r²SCAN+D4 gives antimony incorporated on the tellurium sublattice in Cd$_2$SeTe (R3m, #160) (-1.2% (0001) biaxial strain ({111} of the parent cubic lattice), 1 out of 7 replaced) an energy of substitution of 1.8 eV.

PBE+D3(BJ) predicts that arsenic incorporated on the selenium sublattice (site 2 of 3) in Ti$_2$SSe$_3$ (P3m1, #156) (site fraction 1/12) has an energy of substitution of 1.4 eV.

PET-OMat-S (machine-learned potential) gives gallium incorporated on the tin sublattice in AgSnSe$_2$ (R$\bar{3}$m, #166) (site fraction 1/7) an energy of substitution of 0.1 eV.

PET-OMat-S (machine-learned potential) gives Si substituting for Al in Ti3Al (P63/mmc) (1 in 6) an energy of substitution of -0.8 eV.

GGA-PBEsol gives aluminum incorporated on the magnesium sublattice in MgGa$_3$ (P6$_3$/mmc, #194) (site fraction 1/6) (remark: doubtful) an energy of substitution of 0.6 eV.

GGA-PBE predicts that Sc substituting for Al in delafossite AgAlO2 (R-3m) (1 in 7) has an energy of substitution of -0.8 eV.

GGA-PBEsol gives bismuth incorporated on the tin sublattice in BaAg$_2$SnS$_4$ (I222, #23) (site fraction 1/4) an energy of substitution of 1.3 eV.

DFT-LDA predicts that phosphorus incorporated on the selenium sublattice (site 3 of 3) in SnGeSSe$_3$ (P3m1, #156) (site fraction 1/12) (remark: doubtful: it includes the strain energy of another functional's geometry) has an energy of substitution of 1.5 eV.

GGA-PBE predicts that arsenic incorporated on the germanium sublattice in GeSi$_5$ (P$\bar{3}$m1, #164) (site fraction 1/8) has an energy of substitution of 0.4 eV.

MACE-MPA-0 (machine-learned potential) gives Ge substituting for P in Al4P3N (P-43m) (1 in 12) an energy of substitution of 1.8 eV.

DFT-LDA predicts that indium incorporated on the tin sublattice in rutile SnO$_2$ (doped at 1 in 8, biaxially strained by +3% in the (001) plane) has an energy of substitution of 2.4 eV.

PBE+D3 gives germanium incorporated on the phosphorus sublattice in Al$_3$PSb$_2$ (I$\bar{4}$m2, #119) (site fraction 1/5) (remark: doubtful: it includes the strain energy of another functional's geometry) an energy of substitution of 1.5 eV.

GGA-PBEsol gives arsenic incorporated on the selenium sublattice in KNbSe$_2$ (P6$_3$/mmc, #194) (doped at 1 in 16, biaxially strained by -2% in the (0001) plane) (remark: doubtful: it includes the strain energy of another functional's geometry) an energy of substitution of 1.4 eV.

r²SCAN predicts that antimony incorporated on the bismuth sublattice in Na$_3$Bi (Fm$\bar{3}$m, #225) (site fraction 1/8) (remark: doubtful: it includes the strain energy of another functional's geometry) has an energy of substitution of -0.2 eV.

DFT-LDA gives chlorine incorporated on the bromine sublattice in La$_3$GaBr$_3$ (Pm$\bar{3}$m, #221) (site fraction 1/12) (remark: doubtful: it includes the strain energy of another functional's geometry) an energy of substitution of -0.3 eV.

r²SCAN predicts that boron incorporated on the nitrogen sublattice in W$_2$AlN (P6$_3$/mmc, #194) (site fraction 1/8) (remark: doubtful: it includes the strain energy of another functional's geometry) has an energy of substitution of 0.5 eV.

GGA-PBE predicts that oxygen incorporated on the nitrogen sublattice in GaAl$_3$N$_4$ (P$\bar{4}$3m, #215) (site fraction 1/16) (remark: doubtful: it includes the strain energy of another functional's geometry) has an energy of substitution of -0.5 eV.

GGA-PBEsol gives oxygen incorporated on the nitrogen sublattice in cubic ZrN (site fraction 1/16) an energy of substitution of -1.4 eV.

PW91 gives chlorine incorporated on the selenium sublattice in Mg$_4$SeTe$_3$ (P$\bar{4}$m2, #115) (site fraction 1/4) (remark: doubtful: it includes the strain energy of another functional's geometry) an energy of substitution of 1.1 eV.

PBE+D3(BJ) predicts that antimony incorporated on the selenium sublattice in β-InSe (site fraction 1/16) has an energy of substitution of 1.9 eV.

GGA-PBE gives silver incorporated on the magnesium sublattice (site 2 of 2) in Mg$_4$ZnO$_5$ (R$\bar{3}$m, #166) (site fraction 1/16) an energy of substitution of 6.4 eV.

PET-OMAD-S (machine-learned potential) gives indium incorporated on the mercury sublattice in SrHg (Pm$\bar{3}$m, #221) (site fraction 1/16) an energy of substitution of 0.3 eV.

PBE+D3(BJ) gives niobium incorporated on the molybdenum sublattice in WMoS$_2$Te$_2$ (P$\bar{6}$m2, #187) (site fraction 1/4) an energy of substitution of -1.4 eV.

GGA-PBE predicts that indium incorporated on the cadmium sublattice (site 2 of 3) in Cd$_3$HgZn$_2$S$_6$ (Cm, #8) (site fraction 1/9) has an energy of substitution of 0.7 eV.

GGA-PBEsol gives gold incorporated on the silver sublattice in γ-CuTi-type TiAg (site fraction 1/16) an energy of substitution of -0.6 eV.

GGA-PBEsol gives Cd substituting for Mg in MgZn3O4 (P3m1) (1 in 4) an energy of substitution of 3.6 eV.

PET-OMat-S (machine-learned potential) gives sodium incorporated on the calcium sublattice in SrCaTi$_2$O$_6$ (I$\bar{4}$2m, #121) (site fraction 1/4) an energy of substitution of 3.8 eV.

GGA-PBEsol predicts that In substituting for Te in vacancy-ordered double perovskite Cs2TeCl6 (Fm-3m) (1 in 4) has an energy of substitution of -0.8 eV.

GGA-PBEsol gives arsenic incorporated on the sulfur sublattice in NaLuS$_2$ (R$\bar{3}$m, #166) (site fraction 1/14) an energy of substitution of 3.4 eV.

PET-OMAD-S (machine-learned potential) gives iodine incorporated on the sulfur sublattice (next to 1 Nb, 1 Ta and 1 W) in a sheet of TaNbW$_2$S$_8$ (site fraction 1/24) an energy of substitution of 0.6 eV.

r²SCAN gives I substituting for Te (site 1 of 4) in Sb4SeSTe4 (P1) (1 in 12) an energy of substitution of 0.1 eV.

DFT-LDA gives lead incorporated on the gallium sublattice in GaIn$_2$P$_2$As (P3m1, #156) (site fraction 1/4) an energy of substitution of 1.5 eV.